r²SCAN+U predicts that CeP5O14 (Pmna) has a DOS effective mass m$_d$* of the conduction band of 27 m₀, a 300 K effective density of conduction-band states N$_C$ of 3.6e+21 cm⁻³, an energy separation to the next conduction band of the same spin of 0.00 eV, a separation between E$_c$↑ and E$_c$↓ of 0.87 eV, a valence band DOS mass of 26 m₀ and a valence-band effective DOS at 300 K of 3.3e+21 cm⁻³.

r²SCAN+U gives Ba$_3$V$_2$O$_7$ (I4/mmm, No. 139) a DOS effective mass m$_d$* of the conduction band of 10 m₀, a 300 K effective density of conduction-band states N$_C$ of 8.4e+20 cm⁻³, an energy separation to the next conduction band of the same spin of 0.00 eV, an effective mass of holes of 2.9 m₀, a valence band DOS mass of 4.3 m₀ and a valence-band effective DOS at 300 K of 2.2e+20 cm⁻³.

r2SCAN predicts that Ag3P11 (Cm) has a DOS effective mass m$_d$* of the conduction band of 1.7 m₀, a 300 K effective density of conduction-band states N$_C$ of 5.5e+19 cm⁻³, a CB1–CB2 separation of 0.32 eV, an effective mass of holes of 0.39 m₀, a valence band DOS mass of 0.41 m₀ and a valence-band effective DOS at 300 K of 6.7e+18 cm⁻³.

r²SCAN+U predicts that TiVO$_4$ (P2$_1$/c, No. 14) has a DOS effective mass m$_d$* of the conduction band of 2.3 m₀, a 300 K effective density of conduction-band states N$_C$ of 8.9e+19 cm⁻³, an energy separation to the next conduction band of the same spin of 0.29 eV, an effective mass of holes of 6.8 m₀, a valence band DOS mass of 21 m₀ and a valence-band effective DOS at 300 K of 2.4e+21 cm⁻³.

r2SCAN gives Li3YSe3 (R-3) a DOS effective mass m$_d$* of the conduction band of 3.9 m₀, a 300 K effective density of conduction-band states N$_C$ of 1.9e+20 cm⁻³, a CB1–CB2 separation of 0.13 eV, an effective mass of holes of 0.72 m₀, a valence band DOS mass of 0.98 m₀ and a valence-band effective DOS at 300 K of 2.4e+19 cm⁻³.

r2SCAN predicts that Sc$_2$Se$_3$ (scandium(III) selenide) (P$\bar{3}$1c, No. 163) has a DOS effective mass m$_d$* of the conduction band of 2.9 m₀, a 300 K effective density of conduction-band states N$_C$ of 1.2e+20 cm⁻³, a CB1–CB2 separation of 0.00 eV, an effective mass of holes of 0.50 m₀, a valence band DOS mass of 0.87 m₀ and a valence-band effective DOS at 300 K of 2e+19 cm⁻³.

r2SCAN gives TaVO$_5$ (P4/n, No. 85) a DOS effective mass m$_d$* of the conduction band of 1.8 m₀, a 300 K effective density of conduction-band states N$_C$ of 6e+19 cm⁻³, a CB1–CB2 separation of 1.01 eV, an effective mass of holes of 1.9 m₀, a valence band DOS mass of 8.6 m₀ and a valence-band effective DOS at 300 K of 6.3e+20 cm⁻³.

r2SCAN gives Li$_2$CaGeSe$_4$ (I$\bar{4}$2m, No. 121) a DOS effective mass m$_d$* of the conduction band of 0.39 m₀, a 300 K effective density of conduction-band states N$_C$ of 6.2e+18 cm⁻³, a CB1–CB2 separation of 2.16 eV, an effective mass of holes of 0.65 m₀, a valence band DOS mass of 0.68 m₀ and a valence-band effective DOS at 300 K of 1.4e+19 cm⁻³.

r2SCAN gives K2Al2O3F2 (C2/m) a DOS effective mass m$_d$* of the conduction band of 0.50 m₀, a 300 K effective density of conduction-band states N$_C$ of 8.9e+18 cm⁻³, a CB1–CB2 separation of 2.63 eV, an effective mass of holes of 2.8 m₀, a valence band DOS mass of 5.0 m₀ and a valence-band effective DOS at 300 K of 2.8e+20 cm⁻³.

r2SCAN gives SrAlSiH (P3m1) a DOS effective mass m$_d$* of the conduction band of 1.8 m₀, a 300 K effective density of conduction-band states N$_C$ of 5.8e+19 cm⁻³, a CB1–CB2 separation of 1.40 eV, an effective mass of holes of 0.69 m₀, a valence band DOS mass of 0.93 m₀ and a valence-band effective DOS at 300 K of 2.3e+19 cm⁻³.

r2SCAN predicts that Y$_3$NCl$_6$ (P$\bar{1}$, No. 2) has a DOS effective mass m$_d$* of the conduction band of 4.5 m₀, a 300 K effective density of conduction-band states N$_C$ of 2.4e+20 cm⁻³, a CB1–CB2 separation of 0.02 eV, an effective mass of holes of 6.0 m₀, a valence band DOS mass of 6.5 m₀ and a valence-band effective DOS at 300 K of 4.2e+20 cm⁻³.

r²SCAN+rVV10 predicts that InGeSe$_3$ (P$\bar{3}$1m, No. 162) has a DOS effective mass m$_d$* of the conduction band of 0.14 m₀, a 300 K effective density of conduction-band states N$_C$ of 1.3e+18 cm⁻³, a CB1–CB2 separation of 0.61 eV, an effective mass of holes of 0.88 m₀, a valence band DOS mass of 3.5 m₀ and a valence-band effective DOS at 300 K of 1.7e+20 cm⁻³.

r²SCAN+rVV10 predicts that BaYAlSe$_4$ (P2$_1$/m, No. 11) has a DOS effective mass m$_d$* of the conduction band of 0.61 m₀, a 300 K effective density of conduction-band states N$_C$ of 1.2e+19 cm⁻³, a CB1–CB2 separation of 0.86 eV, an effective mass of holes of 0.72 m₀, a valence band DOS mass of 1.3 m₀ and a valence-band effective DOS at 300 K of 3.7e+19 cm⁻³.

r²SCAN+rVV10 predicts that Au2In2SeS3 (C2) has a DOS effective mass m$_d$* of the conduction band of 0.25 m₀, a 300 K effective density of conduction-band states N$_C$ of 3.1e+18 cm⁻³, a CB1–CB2 separation of 1.29 eV, an effective mass of holes of 1.8 m₀, a valence band DOS mass of 6.3 m₀ and a valence-band effective DOS at 300 K of 4e+20 cm⁻³.

r²SCAN+rVV10 predicts that Sr$_6$Te$_3$Se$_2$S (C2/m, No. 12) has a DOS effective mass m$_d$* of the conduction band of 0.94 m₀, a 300 K effective density of conduction-band states N$_C$ of 2.3e+19 cm⁻³, a CB1–CB2 separation of 0.54 eV, an effective mass of holes of 0.71 m₀, a valence band DOS mass of 1.1 m₀ and a valence-band effective DOS at 300 K of 2.8e+19 cm⁻³.

r2SCAN predicts that LaGaPoO6 (P-31c) has a DOS effective mass m$_d$* of the conduction band of 0.80 m₀, a 300 K effective density of conduction-band states N$_C$ of 1.8e+19 cm⁻³, a CB1–CB2 separation of 0.21 eV, an effective mass of holes of 3.4 m₀, a valence band DOS mass of 10 m₀ and a valence-band effective DOS at 300 K of 8.5e+20 cm⁻³.